Task: estimate the r²SCAN result for interstitial H in amorphous Ga-Zn oxide (Ga:Zn = 1:5) (charge +1, as a hydroxyl whose O is bonded to Zn at 1.99 Å, Zn at 1.99 Å, Zn at 2.11 Å, with the next O 1.63 Å from H) (remark: a learned potential made the glass; this method's wavenumbers just missed their lab check).
Answer: harmonic O-H stretch wavenumber 3091 cm-1, O-H bond length 0.993 Å and Bader charge of H 0.61 e